First-principles data

Ag$_{4}$BiSb$_{3}$O$_{4}$S$_{4}$ in I4mm, tetragonal by r²SCAN+D3(BJ) → energy of formation -0.70 eV per atom
Y$_{3}$Sc$_{2}$GaSe$_{6}$ in Cm, monoclinic by MACE-MPA-0 (machine-learned potential) → energy of formation -1.51 eV per atom
V2CrMo3Mn6 in I4mm by DFT (r2SCAN) (remark: doubtful: a missing or small moment may come from starting with too little spin, or none) → energy of formation 0.20 eV per atom
Lu$_{2}$Sc$_{2}$HfN$_{4}$ in Cm, monoclinic by DFT (r2SCAN) → energy of formation -1.85 eV per atom
Pd10ZnAg in C2/m by optB86b-vdW (remark: doubtful: it includes the strain energy of another functional's geometry) → energy of formation -0.11 eV per atom
InAlS2Se in Cmc21, sheet, 1 layer by rev-vdW-DF2 → energy of formation -0.81 eV per atom
PtSe$_{2}$Br$_{2}$ in C2/m, monoclinic by r²SCAN+rVV10 → energy of formation -0.50 eV per atom
ScCr$_{2}$Te$_{4}$ in C2/m, monoclinic by DFT-PBEsol → energy of formation -0.47 eV per atom
Ni$_{2}$CuIn$_{2}$ in P$\bar{3}$m1, trigonal by DFT (r2SCAN) → energy of formation -0.06 eV per atom
Ba$_{5}$Cr$_{5}$O$_{14}$ in P$\bar{3}$m1, trigonal by DFT (r2SCAN) (remark: not the ground state) → energy of formation -2.70 eV per atom
Mn$_{2}$Fe in C2/m, monoclinic by SOGGA (remark: doubtful: it includes the strain energy of another functional's geometry) → energy of formation -0.06 eV per atom
MgZnGeSiAs$_{4}$ in I$\bar{4}$, tetragonal by DFT-PBEsol → energy of formation -0.19 eV per atom